Task: estimate the DFT (PBEsol) result for NiPtV (Pmmm).
Answer: frequency of the lowest Γ-point optical mode (negative values denote imaginary frequencies) 83.59 cm-1

Q: What does PBE+D3(BJ) give for VSnS4 (P-3m1)?
A: The frequency of the lowest Γ-point optical mode (negative values denote imaginary frequencies) is -134.4 cm-1.

Task: estimate the DFT (PBEsol) result for CdS (P63/mmc).
Answer: frequency of the lowest Γ-point optical mode (negative values denote imaginary frequencies) 59.48 cm-1

Q: What does PET-MAD-S 1.6 (machine-learned potential) give for In5P2As3 (Imm2) (+2% biaxial strain parallel to (010), zero out-of-plane strain)?
A: The frequency of the lowest Γ-point optical mode (negative values denote imaginary frequencies) is 47.24 cm-1.

Q: What does PET-MAD-S 1.6 (machine-learned potential) give for NbLiS3 (R3c)?
A: The frequency of the lowest Γ-point optical mode (negative values denote imaginary frequencies) is 90.57 cm-1.

Q: What does PBE+D3(BJ) give for TiZrN2Br2 (Pmm2) (fixed ZrTiN2Cl2 cell)?
A: The frequency of the lowest Γ-point optical mode (negative values denote imaginary frequencies) is 59.73 cm-1.

Q: What does DFT-LDA give for Nb2TaC3 (Immm) (-2% (001) biaxial strain)?
A: The frequency of the lowest Γ-point optical mode (negative values denote imaginary frequencies) is 145.5 cm-1.

Q: What does PET-OMat-S (machine-learned potential) give for Ag3LaBa2O7 (Pmmm)?
A: The frequency of the lowest Γ-point optical mode (negative values denote imaginary frequencies) is -108.3 cm-1.

Q: What does DFT (PBEsol) give for Nb2C (P-3m1) (+2.4% (0001) biaxial strain)?
A: The frequency of the lowest Γ-point optical mode (negative values denote imaginary frequencies) is 147.7 cm-1.

Task: estimate the MACE-MPA-0 (machine-learned potential) result for Re2MoO9 (P4/mmm).
Answer: frequency of the lowest Γ-point optical mode (negative values denote imaginary frequencies) -129.9 cm-1

Task: estimate the MACE-MPA-0 (machine-learned potential) result for Nb2ZrHfSi8 (Imm2).
Answer: frequency of the lowest Γ-point optical mode (negative values denote imaginary frequencies) 99.99 cm-1

Q: What does SCC-DFTB (tight binding) give for hexagonal diamond Si (-1.2% uniaxial deformation along [1-100])?
A: The frequency of the lowest Γ-point optical mode (negative values denote imaginary frequencies) is 124.4 cm-1.

Task: estimate the DFT (PBEsol) result for Zr4CAs4 (I4/mmm) (-1.2% (001) biaxial strain).
Answer: frequency of the lowest Γ-point optical mode (negative values denote imaginary frequencies) -73.01 cm-1

Q: What does SevenNet-l3i5 (machine-learned potential) give for delafossite InCuO2 (+1.6% (11-20) biaxial strain)?
A: The frequency of the lowest Γ-point optical mode (negative values denote imaginary frequencies) is 117.6 cm-1.

Task: estimate the PET-OMAD-S+D3(BJ) (machine-learned potential) result for theta-Al2O3 (C2/m) (+3% biaxial strain parallel to (001), zero out-of-plane strain).
Answer: frequency of the lowest Γ-point optical mode (negative values denote imaginary frequencies) 186.4 cm-1

Q: What does PBE+D4 give for cubic BN (+2% (001) biaxial strain)?
A: The frequency of the lowest Γ-point optical mode (negative values denote imaginary frequencies) is 1001 cm-1 and the mean electronic dielectric constant ε∞ is 4.636.
As measured, unstrained BN (zincblende, F-43m) has an electronic permittivity of 4.5.